DFT results

At the HSE06 + SOC level, the AlP/Al0.6875Ga0.3125As0.5625P0.4375 interface on a (001) GaP substrate shows a conduction-band offset (Al0.6875Ga0.3125As0.5625P0.4375 minus AlP) of 0.239 eV, a valence-band offset (AlP minus Al0.6875Ga0.3125As0.5625P0.4375) of -0.644 eV, a calculated energy gap of AlP of 2.204 eV and a calculated energy gap of Al0.6875Ga0.3125As0.5625P0.4375 of 1.800 eV.

At the r²SCAN+rVV10 level, cubic HfO2(111) deposited on Pr2O2S(0001) shows a separation work of 1.00 J/m², a smallest cross-interface atomic separation of 2.08 angstrom and an interface dipole potential of 0.91 eV.

According to r²SCAN, the Ni3Si–3C-SiC(100) interface has an interface energy E_int of 1.83 J/m².

According to r²SCAN+rVV10, cubic C(111) deposited on TiC(100) (remark: this method missed its lab check) has a bulk-crystal DC dielectric constant of the film material in the thickness direction of 5.79 and a bulk electronic dielectric constant of the film material normal to the interface of 5.79.

According to dielectric-dependent PBE0, amorphous La0.7Y0.3O1.29N0.14 on 4H-SiC (remark: a learned potential made the glass) has a calculated Eg of the dielectric of 3.644 eV.

According to a dielectric-dependent hybrid + SOC, the LaIn0.75Sc0.25O3/BaGe0.5Sn0.5O3 interface on a (001) LaIn0.75Sc0.25O3 substrate has a valence-band offset (LaIn0.75Sc0.25O3 minus BaGe0.5Sn0.5O3) of 0.198 eV, a calculated energy gap of LaIn0.75Sc0.25O3 of 5.433 eV and a calculated energy gap of BaGe0.5Sn0.5O3 of 1.608 eV.

According to HSE06 + SOC, the GaSb/In0.6875Ga0.3125As0.5Sb0.5 interface on a (001) In0.5Ga0.5Sb substrate (remark: a layer has next to no gap) has a conduction-band offset (In0.6875Ga0.3125As0.5Sb0.5 minus GaSb) of -0.403 eV, a valence-band offset (GaSb minus In0.6875Ga0.3125As0.5Sb0.5) of 0.268 eV, a calculated energy gap of GaSb of 0.116 eV and a calculated energy gap of In0.6875Ga0.3125As0.5Sb0.5 of -0.019 eV.

At the r²SCAN+rVV10 level, P63mc MoN(10-10) on Cmcm InVO4(011) (remark: this method failed a lab check: work of separation) shows a separation work of 1.67 J/m².

According to r²SCAN+rVV10 with HSE06 band edges, ZnGeAs2(110)/AgInS2(110) (remark: not checked against measurements) has a valence-band offset (ZnGeAs2 minus AgInS2) of 0.98 eV and a conduction-band offset (ZnGeAs2 minus AgInS2) of 0.55 eV.

At the r²SCAN level, the NbO–β-Ga2O3(001) interface shows an interface energy E_int of -2.25 J/m².

At the r²SCAN+rVV10 level, SiC(110) [F-43m] deposited on B6As(10-11) shows a smallest cross-interface atomic separation of 1.69 angstrom and an interface dipole potential of -0.51 eV.

According to r²SCAN+rVV10, MgF2(100) deposited on La2Hf2O7(110) has a separation work of 0.63 J/m², a smallest cross-interface atomic separation of 1.91 angstrom and an interface dipole potential of 0.86 eV.

According to r²SCAN+rVV10, SrAg5(0001) deposited on Na3As(0001) has a smallest cross-interface atomic separation of 2.67 angstrom and an interface dipole potential of 1.89 eV.

According to r²SCAN+rVV10, Pd(001) on NaTaO3(120) (orthorhombic perovskite structure) (remark: this method failed a lab check: a work of adhesion's change between two substrates) has an ideal work of separation (W_sep) of 0.93 J/m², an adhesion energy Wad (capped at twice the metal's surface energy) of 0.93 J/m² and a contact angle (CA) of 124 degrees.

At the r²SCAN+rVV10 level, Ge2Sb2Te5(0001) deposited on KPrS2(0001) shows a separation work of 0.23 J/m², a smallest cross-interface atomic separation of 3.65 angstrom and an interface dipole potential of 1.53 eV.

According to HSE06, Se substituting for Si at the WSi2(110)/Si(111) interface (1.95×10¹⁴ per cm²) (remark: a lone dopant may differ; an idealized interface; the same calculation in r2SCAN failed its lab check) has an electron Schottky barrier height of 0.38 eV and a SBH for holes of 0.78 eV.

According to r²SCAN, crystalline NbTc deposited on a-ZrO2, interfacial oxygen 7 nm⁻² (remark: a learned potential made the glass; this method failed its lab check) has an effective metal work function of 4.231 eV.

At the r²SCAN with hybrid band edges level, amorphous Al2Sn2O7 on 3C-SiC (remark: a learned potential made the glass; this method failed its lab check) shows a conduction-band offset (Al2Sn2O7 minus 3C-SiC) of -0.317 eV and a valence-band offset (3C-SiC minus Al2Sn2O7) of 2.433 eV.

At the r²SCAN+rVV10 with HSE06 band edges level, Ba(110) on LaScO3(001) (orthorhombic perovskite structure) shows a φBn of 1.31 eV.

According to r²SCAN+rVV10, P-3m1 Sb2Te(0001) on C2/m In2Ge2O7(010) has a smallest cross-interface atomic separation of 2.16 angstrom and an interface dipole potential of -0.81 eV.

According to r²SCAN, the PtGe–4H-SiC(0001) interface has an interface energy E_int of 1.25 J/m².

At the r²SCAN with HSE06 band edges level, Ta3Os deposited on a-Al2O3 (remark: a learned potential made the glass; doubtful) shows a φBp of 4.44 eV.

At the r²SCAN+rVV10 with HSE06 band edges level, AgGaSe2(101)/SiB3(100) shows a valence-band offset (AgGaSe2 minus SiB3) of 0.33 eV and a conduction-band offset (AgGaSe2 minus SiB3) of -0.47 eV.

According to HSE06 + SOC, the In0.75Al0.0625Ga0.1875P/GaAs interface on a (001) GaAs substrate has a conduction-band offset (GaAs minus In0.75Al0.0625Ga0.1875P) of 0.000 eV, a valence-band offset (In0.75Al0.0625Ga0.1875P minus GaAs) of -0.402 eV, a calculated energy gap of In0.75Al0.0625Ga0.1875P of 1.706 eV and a calculated energy gap of GaAs of 1.304 eV.